According to DFT-r2SCAN, Ca3Ni7Pd2 (R-3m, #166) has a m(Pd) of 0.10 μB. At the DFT-r2SCAN level, Fe2IrGe (F-43m, #216) shows a m(Ir) of 0.35 μB and a m(Ge) of -0.03 μB. According to r2SCAN+rVV10, Cs2CuI3Br (Immm) has a m(Cu) of 0.20 μB and a m(Br) of 0.07 μB. At the r2SCAN+rVV10 level, K4VS4 (P4_2/nmc, #137) shows a m(V) of 0.88 μB.